DFT results

compound; symmetry; system; method; remark; result
MnPtTe; R3m, #160; -; SevenNet-0 (machine-learned potential); -; formation enthalpy -0.23 eV/atom
YPd2Zn3; P6/mmm; -; r2SCAN+D3(BJ); -; calculated E_gap 0.00 eV
YAu2Zn5; Immm, #71; (001)-plane biaxial strain: +1.5%; GGA-PBEsol; -; V/N 17.5 Å3/atom
Pb2SeTe; P4/nmm; -; rev-vdW-DF2; -; "calculated density 8.047 g/cm^3; mean NN distance 3.099 angstrom; lattice parameter a 4.492 angstrom; lattice constant c 12.70 angstrom; average first-shell bond length around the Pb site 3.168 angstrom"
Ga3Se3S; R-3m; -; r²SCAN; -; "elastic constant C33 119.7 GPa; elastic constant C44 21.71 GPa; Poisson's ratio (Voigt–Reuss–Hill average) 0.345; longitudinal wave velocity of the polycrystalline aggregate 4.360 km s⁻¹; polycrystalline shear wave velocity 2.122 km s⁻¹; θD^el 254.6 K"
Nb2SnReSe8; Cm, #8; +2.25% strain along the [010] axis, no transverse cell relaxation; GAM; -; density of states N(E) averaged over approximately EF ± 0.4 eV 0.420 states/eV per atom
KLiTlBi; R3m; -; r²SCAN; -; "elastic constant C33 18.56 GPa; elastic constant C44 6.77 GPa; Poisson's ratio (Voigt–Reuss–Hill average) 0.287; longitudinal wave velocity of the polycrystalline aggregate 2.210 km s⁻¹; polycrystalline shear wave velocity 1.208 km s⁻¹; θD^el 124.2 K"
CsAgCdTe2; I-4m2, #119; -; BLYP; without LO-TO splitting; highest optical phonon frequency at Γ 135 1/cm
Zn2SSe; R3m, #160; under an applied pressure of 1.5 GPa; HSE06@PBE; -; calculated E_gap 2.61 eV
Y3ScGa2Se6; Cm, #8; (100)-plane biaxial strain: +0.8%; r²SCAN; -; "longest Ga–neighbour distance in the first coordination sphere 3.422 angstrom; (100) out-of-plane strain -0.494 %"
NaAc2FeSe6; Fm-3m, #225; -; BEEF-vdW; -; formation enthalpy -1.01 eV/atom
Hf2TiSnTe6S2; P2/m, #10; -; TM; doubtful: it includes the strain energy of another functional's geometry; formation enthalpy -0.80 eV/atom